According to DFT (r2SCAN), Tc3N [P6322] has a density of 10.44 g/cm³, an energy above competing phases of 216 meV/atom, a cohesive energy of 5.87 eV/atom and a states at Fermi level of 0.86 per eV per atom.